Simulation summary

| crystal | space group | system | method | remark | result |
|---|---|---|---|---|---|
| hydroxylated (-111)-oriented monoclinic HfO2 surface with 2.3 × 10¹⁴ terminal and 2.3 × 10¹⁴ bridging OH per cm² | - | band of the bend of OH bonded to Hf (one mode per cell) at the reacting site before the step O-H* + SiH3(NSi2H6) → O-SiH3* + disilazane, 1.3 nm² cell | rev-vdW-DF2 | not checked against measurements | IR intensity per cell from the dynamic dipole normal to the surface 21 km/mol |
| Rh-doped ferromagnetic Ni(100) (one Ni site substituted, 5.2 Å below the surface) | - | - | r²SCAN+rVV10 on rescaled rev-vdW-DF2 geometries | the same calculation in rev-vdW-DF2 missed its lab check on pure metals | substitution energy ΔE_sub (Rh source: solid Rh, Ni sink: bulk ferromagnetic Ni) 0.08 eV |
| SiHF on Co/Si-terminated CoSi2(110) | - | - | rev-vdW-DF2 | this method missed its lab check | formation energy w.r.t. HF(g) + SiH4(g) + H2(g) -1.80 eV |
| bare monoclinic ZrO2(001) | - | ordered monolayer of the thiol C8H18S (R-SH → RS* + H*, R = octyl, H* on a surface anion), 3.73 molecules per nm², 1 per cell | rev-vdW-DF2 | this kind of calculation missed its lab check; such changes were mostly too negative; the surface may rebuild to a lower form | coating-induced work function change Δφ from the vacuum level shift under flat-band conditions -1.07 eV |
| O vacancy near the amorphous Al2O3/amorphous SiO2 interface | - | 6.1 Å into the amorphous SiO2 from interface 1, total charge 0, reaction: among the atoms of Si-Si + a free H atom, a step that forms Si-H | HISS | one path at one site in one model; a more direct path may be much lower; not checked against measurements | TS energy relative to the neutral site and a gas-phase H atom 0.08 eV |
| pristine β-Si3N4(0001) | - | C atom (bonded to 3 C) of intact adsorbed Ru(EtCp)2, coverage 0.67 per nm² | HSE06 ΔSCF on r²SCAN+rVV10 geometries | its lab check passed, but had no case like this; the surface is metastable, as it has a lower form; partly dissociated, with a bond stretched by over 18%; less sure, as electrons probably drifted into a level that the hole pulls down | EB(C 1s) (adsorbate-free surface E_vac = 0, calibrated to one experimental line) 290.38 eV |
| surface reaction AlH2Cl* → AlHCl* + H* over η2-CuAl(001) (Al/Cu termination, b < c < a setting) | - | - | r²SCAN+rVV10//rev-vdW-DF2 | the same calculation in rev-vdW-DF2 missed its lab check | Ea from the adsorbed reactant 0.75 eV; transition-state level on the energy profile, with the gas-phase reactant as zero -1.59 eV |
| amorphous In-Ga-Zn oxide (In:Ga:Zn = 1:3:2) | - | O atom (bonded to 2 Ga and 1 Zn; 3.55 Å from the defect) at interstitial H (charge +1; as a hydroxyl; nearest metals Ga at 2.4 Å, Zn at 2.6 Å, Ga at 2.7 Å, Ga at 2.9 Å and Zn at 3.0 Å) | r2SCAN | not checked against measurements; a learned potential made the glass; without the cell's charged background, about 0.2 eV higher per unit of positive charge; with the core hole its sign may differ | initial-state O 1s core-level shift (CLS) from the mean O binding energy in the defect-free film 0.48 eV; initial-state chemical shift of the O 1s XPS binding energy from the same atom's defect-free value -0.04 eV |
| Si (elemental silicon) | Fd-3m, no. 227 | interstitial palladium atom at a 90° Shockley partial dislocation, Burgers vector 1/6⟨112⟩, line along ⟨110⟩, glide plane (111), core structure: glide set, with the single-period reconstruction, one defect per 15.4 Å of line | r2SCAN | - | shortest bond length of Pd at the dislocation core in the 0 charge state 2.43 Å; Löwdin charge on Pd at the dislocation core in charge state 0 0.42 e; core-centre distance of the minimum-energy site, charge 0 1.2 Å; excess Voronoi cell volume in the defect-free core at its preferred segregation site (charge state 0) 2.9 % |
| wurtzite AlN | P63mc | Ca on Al's site next to a vacancy of N, in its lowest form at each charge | HSE06 | not checked against measurements | defect relaxation volume in charge state +1 at EF = E_VBM 11.2 Å^3; trace of the relaxation volume tensor for q = +1, EF at the CBM 18.2 Å^3; dE_f/dε_∥ ((001) biaxial strain, tension positive, charge state +1, EF = E_VBM) -196 meV/%; dE_f/dε for uniaxial stress ∥ [100] (ε > 0 in tension, q = +1, EF = E_VBM, min. over orientations) -80 meV/%; upper limit over orientations of the formation energy vs. tensile strain slope, uniaxial stress along [100], charge +1, Fermi energy at the valence band edge -49 meV/% |
| wurtzite Al0.75Sc0.25N with O on 6.25% of the anion sites and compensating vacancies on 2.08% of the cation sites | - | (0001) film at -2% biaxial strain, one quasi-random Al35Sc12N45O3 cell, uniform polarization reversal through the layered hexagonal structure | PBEsol | the same calculation in r2SCAN+rVV10 missed its lab check; real films switch at far lower fields | intrinsic coercive field from max. dE/dP along the path, forward switching 32.9 MV/cm; intrinsic Ec from the steepest slope of the path (backward) 32.2 MV/cm |
| a-GaZnO (Ga:Zn = 1:1) | - | O atom (neighbours Ga at 1.85 Å (which has 4 O), Zn at 2.03 Å (4 O), Zn at 2.04 Å (4 O), Zn at 2.07 Å (5 O)), defect-free, quenched sample 8 | HSE06 ΔSCF on r²SCAN geometries | not checked against measurements; a learned potential made the glass | ΔEB(O 1s) with respect to the pristine-film O average 0.05 eV |
| clean TiN(100) | - | Br atom (bonded to Ti of the surface) of reacted SiBr4 (split into Br3Si (on Ti) and Br (on Ti)), coverage 0.86 per nm² | r²SCAN on r²SCAN+rVV10 geometries | other products may be lower | Q_Bader of Br (ground state) -0.65 e; final-state Bader charge of Br, including the core-hole charge 0.00 e; adsorbate's uptake of Bader electrons in response to core ionisation (overstates the charge transfer) 0.45 |
| the reaction MoOCl4* → MoOCl3* + Cl* on Si-terminated tetragonal MoSi2(112) precovered with 16.9 Si per nm² | - | 1.24 nm² cell | harmonic transition-state theory on rev-vdW-DF2 | this method missed its lab check on clean surfaces' barriers; the surface itself rearranges; the layer rearranges into a lower form than its reference; the layer has a lower arrangement that the search missed; the barrier may be too high, as the path starts above the reactants' lowest state; the saddle has no imaginary mode on a rigid slab; counts from the reactant's rearranged layer; the saddle is mainly another motion than the bond's breaking; may be too fast, as any rise to the separated fragments isn't counted | log10 kf(200 °C) in s⁻¹ 8.5; log10 kf(300 °C) in s⁻¹ 9.4; log10 kf(400 °C) in s⁻¹ 10.0 |
| antipolar HfO2 (orthorhombic, Pbca, No. 61) with site occupancies of 6.25% La (cation) and 3.12% H (anion) | - | stress-free, one quasi-random Hf30La2O62H2 cell | r²SCAN+rVV10 | - | ECN of La 6.9; mean interatomic distance from La to its bonded neighbors 2.361 Å; ECN of Hf 6.8; mean interatomic distance from Hf to its bonded neighbors 2.133 Å; ECN of O 3.4; mean interatomic distance from O to its bonded neighbors 2.138 Å |
| a-InZnO (In:Zn = 1:5) | - | O atom (bonded to 4 Zn; 1.57 Å from the defect) at interstitial H (charge +1; as a hydroxyl; nearest metals Zn at 2.2 Å, Zn at 2.3 Å, Zn at 2.4 Å, Zn at 2.5 Å and Zn at 2.6 Å) | LAK on r²SCAN geometries | such values missed their lab check; a learned potential made the glass | ¹⁷O quadrupolar coupling constant C_Q 1.45 MHz |